Formula	System	Theory	Result
layered hexagonal phase of GaN containing calcium at 25% and germanium at 25% of the cation sites, constrained to stay flat	stress-free, one quasi-random Ga24Ca12Ge12N48 cell	r²SCAN+rVV10	effective coordination number around Ga 3.7; mean bond distance of Ga to its bonded neighbours 1.978 Å; effective coordination number around Ca 4.7; mean bond distance of Ca to its bonded neighbours 2.306 Å; effective coordination number around Ge 3.9; mean bond distance of Ge to its bonded neighbours 1.906 Å
sphalerite-structure GaN:(Be,Hf) with 8.33 at.% Be and 8.33 at.% Hf relative to all cations	stress-free, one quasi-random Ga40Be4Hf4N48 cell	r²SCAN+rVV10	effective coordination number around Ga 4.0; mean bond distance of Ga to its bonded neighbours 1.947 Å; effective coordination number around Hf 4.0; mean bond distance of Hf to its bonded neighbours 2.032 Å; effective coordination number around Be 3.9; mean bond distance of Be to its bonded neighbours 1.821 Å